Computed values

* RbNaMg2Sb2 (rubidium sodium magnesium antimonide) (space group P4mm, no. 99), on the lattice of RbNaMg2As2: DFT-PBEsol (remark: without LO-TO splitting) highest Γ-point phonon frequency 303 cm-1
* ordered Ta0.5Nb1.5Ni (space group Amm2, no. 38), -2.4% biaxial strain in the (100) plane, other dimensions held: PET-MAD-S 1.6 (machine-learned potential) (remark: without LO-TO splitting) highest Γ-point phonon frequency 279 cm-1